We ran HSE on the neutral P_In defect (site 4 of 4) in In8P5As2Sb in Amm2 (32-atom supercell) and found that its calculated HOMO-LUMO gap is 0.000 eV.
When the neutral O_i defect in Al4Mg8Ca in C2/m (26-atom supercell) is calculated with HSE03, the D(E) averaged from about 0.4 eV below to about 0.4 eV above EF is 0.326 states/eV per atom.
We ran HSE on the neutral Ag_i defect in CuAgAuY3Mg3 in P3 (27-site supercell, all Δμ = 0 relative to the elemental phases) (remark: doubtful: it includes the strain energy of another functional's geometry) and found that its E_f is 1.34 eV.
When the Cl_Te defect in wurtzite MgTe in P63mc (1 out of 18) is calculated with r²SCAN (remark: doubtful: the moment doesn't fit the electron count, so bands are partly filled on this k-mesh), the net μ_spin per cell is 0.742 μ_B and the maximum local spin moment is 0.022 μ_B.